| formula | symmetry | functional | Sc 3d partial density of states at the Fermi level per eV per Sc atom | Ru 4d partial density of states at the Fermi level per eV per Ru atom | Ir 5d partial density of states at the Fermi level per eV per Ir atom |
|---|---|---|---|---|---|
| Sc6RuIr5 | Cmmm, no. 65 | r2SCAN | 0.14 | 0.17 | 0.13 |